{"compound": "GaInO4Zn", "space_group": "P2/m, No. 10", "system": "complex formed by aluminum substituting for gallium and zinc on the gallium site, Ga and Zn ordered in rows, charge -1, atom: O with 3 Zn at 1.94 to 1.98 Å and 1 Al at 1.95 Å, 2.0 Å from the defect", "method": "HSE06 ΔSCF on r2SCAN geometries", "remark": "such values missed their lab check", "O 1s XPS chemical shift vs. the equivalent site in the defect-free crystal [eV]": -0.68, "O 1s BE shift referenced to the mean over O sites in the pristine host [eV]": -0.62}
{"compound": "bare RuAl(110)", "system": "O atom (bonded to Mo, and to Al and Ru of the surface) of intact adsorbed MoO2Cl2, coverage 1.00 per nm²", "method": "RPBE ΔSCF on r2SCAN+rVV10 geometries", "remark": "not checked against measurements; partly dissociated, with a bond stretched by over 18%; at best metastable, as a reacted form is lower", "O 1s core-electron binding energy shift (ΔCEBE) relative to O bound to Mo in an isolated MoO2Cl2 molecule once the adsorbate-free substrate's work function is added [eV]": -3.49}
{"compound": "Cl–Si(100)(2×1) with one Si–Cl bond per dimer atom", "system": "O atom (in C4H10AlO; bonded to C and Al) of reacted AlMe2(OiPr) (split into C4H10AlClO (with Cl from the slab, with no bond to the surface) and CH3 (on Si)), adsorbed at an areal density of 0.85/nm²", "method": "HSE06 ΔSCF on r2SCAN+rVV10 geometries", "remark": "not checked against measurements; other products may be lower", "O 1s core-level shift with respect to O bound to C and Al in gaseous dimethylaluminum isopropoxide [eV]": -0.53}
{"compound": "a-InGaZnO (In:Ga:Zn = 2:2:1)", "system": "random atom, non-defective", "method": "r2SCAN ΔSCF", "remark": "not checked against measurements; a learned potential made the glass", "chemical shift of the O 1s binding energy with respect to its average in the defect-free film, averaged over the 4 O atoms bound to 3 In and 1 Ga [eV]": 0.23, "chemical shift of the O 1s binding energy with respect to its average in the defect-free film, averaged over the 6 O atoms bound to 3 In and 1 Zn [eV]": -0.03, "chemical shift of the O 1s binding energy with respect to its average in the defect-free film, averaged over the 13 O atoms bound to 1 In and 2 Ga [eV]": 0.36, "mean O 1s binding energy of the 3 sites bound to 1 In, 2 Ga and 1 Zn minus that of all O atoms in the defect-free film [eV]": 0.42, "mean O 1s binding energy of the 8 sites bound to 1 In, 1 Ga and 1 Zn minus that of all O atoms in the defect-free film [eV]": -0.34, "mean O 1s binding energy of the 3 sites bound to 1 In, 1 Ga and 2 Zn minus that of all O atoms in the defect-free film [eV]": 0.61}
{"compound": "amorphous ternary oxide containing indium and zinc in a mole ratio of 5 to 1", "system": "O atom (neighbours In at 2.05 Å (which has 4 O), In at 2.06 Å (6 O), In at 2.07 Å (6 O); 2.53 Å from the defect) at interstitial H (charge -1; as H on metal; nearest metals Zn at 1.6 Å, In at 1.9 Å, In at 2.9 Å, Zn at 3.1 Å and In at 3.5 Å)", "method": "r2SCAN ΔSCF", "remark": "not checked against measurements; a learned potential made the glass; usually not the lowest form at this charge; without the cell's charged background, about 0.2 eV higher per unit of positive charge", "O 1s binding energy relative to the average for oxygen in the defect-free film [eV]": -0.49}
{"compound": "a-InGaZnO (In:Ga:Zn = 3:1:1)", "system": "O atom (neighbours In at 2.07 Å (which has 5 O), In at 2.10 Å (5 O), In at 2.24 Å (6 O), In at 2.33 Å (6 O)), quenched structure 1, no defects", "method": "r2SCAN ΔSCF", "remark": "not checked against measurements; a learned potential made the glass", "O 1s binding energy relative to the average for oxygen in the defect-free film [eV]": 0.03}
{"compound": "α-quartz SiO2", "space_group": "P3221", "system": "Hf on Si's site next to interstitial H, charge +1, atom: O with 1 H at 1.00 Å, 1 Si at 1.71 Å and 1 Hf at 2.09 Å, 1.0 Å from the defect", "method": "r2SCAN ΔSCF", "remark": "such values missed their lab check", "change in oxygen 1s binding energy from its perfect-crystal value [eV]": 3.05, "initial-state component of the oxygen 1s XPS chemical shift, referenced to the defect-free host [eV]": 3.11, "final-state term of the O 1s CLS (referenced to the defect-free bulk) [eV]": -0.06}
{"compound": "clean (111) surface of aluminum", "system": "O atom (bonded to 3 Al of the surface; one of 2 alike) of reacted O2 (split into 2 × O (on Al)), adsorbed at an areal density of 0.91/nm²", "method": "PBEsol ΔSCF on r2SCAN+rVV10 geometries", "remark": "not checked against measurements; other products may be lower", "ΔBE(O 1s) vs. O bonded to 2 H in gas-phase H2O, after adding the work function Φ of the adsorbate-free surface [eV]": -4.67}
{"compound": "amorphous Al2O3 between Mo(110) electrodes with 6.2 more O per nm²", "system": "O atom (bonded to 3 Al at 1.76 to 1.87 Å; 2.7 Å from the defect's centre; 3.7 Å into the amorphous Al2O3 from the electrode's outer plane) at an O vacancy (1.2 Å outside the electrode's outer plane) in a stack", "method": "r2SCAN ΔSCF", "remark": "atoms' shifts narrowly missed their lab check; one small model of the interface; the stack has a lower, rebuilt form", "change in the same atom's O 1s binding energy on introducing the defect [eV]": 0.02}
{"compound": "amorphous InGa3Zn2O8 with an amorphous HfO2 overlayer", "system": "O atom (bonded to 2 Ga at 1.80 to 1.91 Å and 1 Zn at 1.95 Å; 2.7 Å from the defect's centre; 5.6 Å into the amorphous InGa3Zn2O8 from the interface) at an O vacancy with added N (charge 0; spin moment 1 μB; 6.4 Å into the amorphous InGa3Zn2O8 from the interface) in a stack", "method": "r2SCAN ΔSCF on HSE06 geometries", "remark": "atoms' shifts narrowly missed their lab check; one small model of the interface; the mean of any spin-split line", "change in the same atom's O 1s binding energy on introducing the defect [eV]": -0.04}
{"compound": "SiO2 on Si(001) under 1.5% biaxial tension", "system": "O atom (bonded to 2 Si at 1.63 to 1.65 Å with an angle of 132°; 3.1 Å from the defect's centre; 1.4 Å into the amorphous SiO2 from the interface) at a Si dangling bond (backed by three Si, a centre of the Pb family) (charge 0; spin moment 1 μB; 0.9 Å into the Si from the interface) in a stack", "method": "HSE06 ΔSCF", "remark": "atoms' shifts narrowly missed their lab check; one small model of the interface; the mean of any spin-split line", "O 1s XPS peak shift toward higher binding energy from the average position inside the amorphous SiO2 before the defect is introduced [eV]": -0.87}
{"compound": "a-InGaZnO (In:Ga:Zn = 2:1:2)", "system": "O atom (neighbours Zn at 1.97 Å (which has 4 O), In at 2.11 Å (6 O), In at 2.22 Å (5 O), In at 2.34 Å (6 O); 2.72 Å from the defect) at an O vacancy holding one H (charge +1; as H on metal; the missing O was bonded to 2 In and 2 Zn; nearest metals Zn at 1.8 Å, Zn at 1.9 Å, In at 2.2 Å, In at 2.6 Å and Ga at 3.4 Å)", "method": "r2SCAN ΔSCF", "remark": "not checked against measurements; a learned potential made the glass; without the cell's charged background, about 0.2 eV higher per unit of positive charge", "O 1s binding energy relative to the average for oxygen in the defect-free film [eV]": 0.26}